Computed values

VAgBaTe3 (space group P21/m) by PET-OMat-S (machine-learned potential) -> shear modulus (Hill average) 16.73 GPa, Young's modulus (Hill average) 43.28 GPa, Poisson's ratio (Hill average) 0.293, longitudinal speed of sound in a polycrystal 3.001 km/s, transverse speed of sound in a polycrystal 1.623 km/s, elastic Debye temperature 174.4 K
TaNbP2 (space group C2) by PBEsol -> shear modulus (Hill average) 121.4 GPa, Young's modulus (Hill average) 305.6 GPa, Poisson's ratio (Hill average) 0.259
BiIn4Sb3S8 (space group R-3m) by MACE-MPA-0 (machine-learned potential) -> shear modulus (Hill average) 14.73 GPa, Young's modulus (Hill average) 40.83 GPa, elastic constant C11 81.89 GPa, elastic constant C12 45.64 GPa, elastic constant C13 30.48 GPa, elastic constant C33 181.1 GPa
CoPd2Ni5 (space group Immm) by EAM (force field) -> shear modulus (Hill average) 40.82 GPa, Young's modulus (Hill average) 113.0 GPa, Poisson's ratio (Hill average) 0.384, longitudinal speed of sound in a polycrystal 4.764 km/s, transverse speed of sound in a polycrystal 2.067 km/s, elastic Debye temperature 301.3 K
Al3BP4 (space group Cm) by PBEsol -> shear modulus (Hill average) 55.73 GPa, Young's modulus (Hill average) 140.4 GPa, Poisson's ratio (Hill average) 0.260, Vickers hardness (empirical estimate) 8.416 GPa, longitudinal speed of sound in a polycrystal 8.326 km/s, transverse speed of sound in a polycrystal 4.743 km/s
CuPd3 (space group P63/mmc) by EAM (force field) -> shear modulus (Hill average) 47.67 GPa, Young's modulus (Hill average) 131.1 GPa, elastic constant C11 256.9 GPa, elastic constant C12 156.4 GPa, elastic constant C13 119.8 GPa, elastic constant C33 266.2 GPa
SrCaGe (space group P4/nmm) by MACE-MPA-0 (machine-learned potential) -> shear modulus (Hill average) 22.20 GPa, Young's modulus (Hill average) 55.70 GPa, elastic constant C11 68.57 GPa, elastic constant C12 16.26 GPa, elastic constant C13 27.53 GPa, elastic constant C33 60.77 GPa
Ir2Hf2Ca (space group I4/mmm) by PET-OMat-S (machine-learned potential) -> shear modulus (Hill average) 34.14 GPa, Young's modulus (Hill average) 93.21 GPa, elastic constant C11 152.1 GPa, elastic constant C12 103.7 GPa, elastic constant C13 87.04 GPa, elastic constant C33 175.3 GPa
MgSrO2 (space group P3121) by rigid-ion Morse (force field) -> shear modulus (Hill average) 21.07 GPa, Young's modulus (Hill average) 58.00 GPa, elastic constant C11 118.2 GPa, elastic constant C12 79.53 GPa, elastic constant C13 56.88 GPa, elastic constant C33 95.12 GPa
Li4Ba2SrCaBi4 (space group C2/m) by LDA -> shear modulus (Hill average) 28.55 GPa, Young's modulus (Hill average) 67.66 GPa, highest zone-centre vibration of the computed cell 381.6 cm⁻¹, Poisson's ratio (Hill average) 0.185, longitudinal speed of sound in a polycrystal 3.449 km/s, transverse speed of sound in a polycrystal 2.145 km/s
Li2KSb (space group Pmmn) by PET-OMat-S (machine-learned potential) -> shear modulus (Hill average) 10.49 GPa, Young's modulus (Hill average) 26.06 GPa, Poisson's ratio (Hill average) 0.242, longitudinal speed of sound in a polycrystal 3.449 km/s, transverse speed of sound in a polycrystal 2.012 km/s, elastic Debye temperature 218.8 K
Pb2CGe (space group R3m) by PET-MAD-S 1.6 (machine-learned potential) -> shear modulus (Hill average) 22.82 GPa, Young's modulus (Hill average) 59.97 GPa, elastic constant C11 83.79 GPa, elastic constant C12 36.88 GPa, elastic constant C13 36.82 GPa, elastic constant C33 96.31 GPa